DFT (r2SCAN) run on Ta14AuS2 (tantalum gold sulfide) in R-3, #148, N-on-S substitution, 1 in 4 (remark: doubtful) finished: substitution energy = 0.7 eV
DFT-PBEsol run on intermetallic Fe3Co5 in P4mm, #99, Mn-on-Fe substitution (site 1 of 3), 1 in 12 finished: substitution energy = 0.2 eV
DFT (LDA) run on PtAg3 in Pm-3m, Fe substituting for Pt, 1 in 8 (remark: doubtful: it includes the strain energy of another functional's geometry) finished: substitution energy = 1.5 eV
r2SCAN+SOC run on Pd25Ge9 (palladium germanide) in P-3, #147, Sn-on-Ge substitution (8-fold site), 1 in 9 finished: substitution energy = 0.2 eV
AM05 run on intermetallic Sr2Cu2Zn in C2/m, #12, Au-on-Cu substitution, 1 in 14 (remark: doubtful: it includes the strain energy of another functional's geometry) finished: substitution energy = -1.4 eV
DFT (LDA) run on intermetallic Pt3In2 in P63/mmc, #194, Pd-on-Pt substitution, 1 in 24 (remark: doubtful: it includes the strain energy of another functional's geometry) finished: substitution energy = -0.1 eV
rMS-RPBEl run on V2TiMoS8 (vanadium titanium molybdenum sulfide) in Pmm2, #25, Pb-on-vanadium substitution (site 2 of 2), 1 in 4 (remark: doubtful: it includes the strain energy of another functional's geometry) finished: substitution energy = 5.5 eV
MACE-MPA-0 (machine-learned potential) run on Fe3Al2Si3 (iron aluminum silicide) in P-1, #2, Zr-on-Al substitution (13-fold site), 1 in 8 finished: substitution energy = 1.0 eV
hybrid DFT (HSE06) run on TiVMo2N4 (titanium vanadium molybdenum nitride) in P-6m2, #187, F-on-N substitution (next to 3 Mo and 3 V), 1 in 16 (remark: doubtful: it includes the strain energy of another functional's geometry) finished: substitution energy = 0.3 eV
PET-OMAD-S (machine-learned potential) run on antiperovskite La3InO in Pm-3m, Cd substituting for In, 1 in 8 finished: substitution energy = 0.6 eV
hybrid DFT (HSE06) run on shandite Ni3Pb2S2, Zn-on-Ni substitution, 1 in 12 (remark: doubtful: it includes the strain energy of another functional's geometry) finished: substitution energy = 0.8 eV
DFT (r2SCAN) run on Zr2AuGe2 (zirconium gold germanide) in P4/mbm, #127, Sc-on-Zr substitution, 1 in 12 finished: substitution energy = -0.5 eV
hybrid DFT (HSE06) run on Sn5Ge5Si2 in Pm, #6, C-on-Ge substitution (next to 2 Ge and 2 Sn), 1 in 10 (remark: doubtful: it includes the strain energy of another functional's geometry) finished: substitution energy = 3.6 eV
r2SCAN+D3(BJ) run on tricalcium divanadate in C2/m, #12, Sn-on-vanadium substitution, 1 in 8 finished: substitution energy = 7.1 eV
DFT (r2SCAN) run on Ag4TeO4S in P213, As substituting for S, 1 in 4 finished: substitution energy = 1.8 eV
hybrid DFT (HSE06) run on ordered InAs0.75Sb0.25 in P1, #1, Ge-on-Sb substitution, 1 in 4 (remark: doubtful: it includes the strain energy of another functional's geometry) finished: substitution energy = 1.1 eV
MACE-MPA-0 (machine-learned potential) run on Pd2Al in Pnma, Ga substituting for Pd (site 2 of 2), 1 in 16 finished: substitution energy = 0.7 eV
SG4 run on orthorhombic yttrium indate, Ga-on-In substitution, 1 in 8 (remark: doubtful: it includes the strain energy of another functional's geometry) finished: substitution energy = -0.8 eV
DFT (LDA) run on ScCo2ZnGe2 (scandium cobalt zinc germanide) in P-3m1, #164, Cd-on-Zn substitution, 1 in 6 (remark: doubtful: it includes the strain energy of another functional's geometry) finished: substitution energy = 1.4 eV
DFT (r2SCAN) run on orthorhombic ZnSiN2 in Pna21, Co substituting for Zn, 1 in 8 finished: substitution energy = 1.1 eV
SCAN run on intermetallic ZrNbW4 in F-43m, #216, Hf-on-Zr substitution, 1 in 4 (remark: doubtful: it includes the strain energy of another functional's geometry) finished: substitution energy = -0.1 eV
DFT (r2SCAN) run on Nb3Au2 in I4/mmm, Cr substituting for Au, 1 in 10 finished: substitution energy = 1.1 eV
SCAN run on Co2HfSi2 (cobalt hafnium silicide) in I4/mmm, #139, Re-on-Si substitution, 1 in 10 (remark: doubtful: it includes the strain energy of another functional's geometry) finished: substitution energy = 3.3 eV
DFT (r2SCAN) run on L12 CoPt3, Ni-on-Pt substitution, 1 in 24 finished: substitution energy = 0.1 eV
DFT-PBEsol run on Ba2CuO3 (barium copper oxide) in Immm, #71, S-on-O substitution (next to 2 Cu), 1 in 15 finished: substitution energy = 2.3 eV
r2SCAN+rVV10 run on Sr2RuPt3Ge4 (strontium ruthenium platinum germanide) in P-4m2, #115, Ni-on-Pt substitution (4-fold site), 1 in 9 (remark: doubtful: it includes the strain energy of another functional's geometry) finished: substitution energy = 1.1 eV
PET-MAD-S 1.6 (machine-learned potential) run on ditantalum silicide in I4/mcm, #140, Pt-on-Si substitution, 1 in 8 finished: substitution energy = 0.6 eV
r2SCAN+D3(BJ)-ATM run on Ba3Hf2ZrO9 (barium hafnium zirconium oxide) in P-3m1, #164, S-on-O substitution (next to 1 Hf and 1 Zr), 1 in 18 finished: substitution energy = 3.7 eV
DFT-PBEsol run on MnFeAs (manganese iron arsenide) in P-62m, #189, Ge-on-As substitution (next to 6 Fe and 3 Mn), 1 in 9 finished: substitution energy = 0.0 eV
hybrid DFT (HSE06) run on intermetallic Ag2ZnIn in I4/mmm, #139, Au-on-Ag substitution, 1 in 16 finished: substitution energy = -0.3 eV
r2SCAN+D4+SOC run on ordered Cd0.5Zn0.5S in I-4m2, #119, Te-on-S substitution (next to 2 Cd and 2 Zn), 1 in 16 finished: substitution energy = 1.2 eV
DFT (r2SCAN) run on intermetallic GdAgCu4 in F-43m, #216, Mn-on-Cu substitution, 1 in 16 (remark: doubtful: it includes the strain energy of another functional's geometry) finished: substitution energy = 0.3 eV